We ran r2SCAN+rVV10 on Li₂PbSnBr₆ [R3] and found that its field gradient Vzz (Pb) is -2.72 ×10²¹ V/m², its field gradient's asymmetry (Pb) is 0.00, its field gradient Vzz (Sn) is -3.15 ×10²¹ V/m² and its field gradient's asymmetry (Sn) is 0.00.